Formula	Symmetry	Theory	Result
tin germanide Sn3Ge20	Pm-3n, #223	r2SCAN+rVV10	formation energy per atom 0.1 eV per atom
Rb2ZnSiH6	P63mc, #186	a fit to the RPA's screening (on r2SCAN's bands)	range-separation parameter of the model dielectric function 1.11 Å⁻¹
Ba3Au2	R-3	DFT-r2SCAN	V/N 38 Å³/atom
cesium bismuth oxide CsBiO2	C2/c, #15	DFT-r2SCAN	bulk modulus B0 23 GPa